Computed values

| formula | symmetry | case | method | result |
|---|---|---|---|---|
| Mg1 O4 V2 | R3m | Au substitutional on Mg (Au_{Mg}) (4-fold site), 1/4 substitution | DFT-HSE06 | D(E) averaged from about 0.4 eV below to about 0.4 eV above E_F 0.062 states/eV per atom; spin polarization P close to the Fermi level 100 %; total spin moment m_s of the cell 15 μB; max. atomic spin moment m_s 1.680 μB |
| Ce3TiSb5 | P63/mcm | In substituting for Sb (8-fold site), 1 in 20 | v2-sregTM | D(E) averaged from about 0.4 eV below to about 0.4 eV above E_F 1.140 states/eV per atom; spin polarization P close to the Fermi level 56.82 %; total spin moment m_s of the cell 9.96 μB; max. atomic spin moment m_s 0.804 μB |
| Ag6 Al5 | Cm | - | v2-sregTM | D(E) averaged from about 0.4 eV below to about 0.4 eV above E_F 0.320 states/eV per atom |
| C2 V3 | Cmcm | - | vdW-DF3-opt1 | D(E) averaged from about 0.4 eV below to about 0.4 eV above E_F 0.509 states/eV per atom |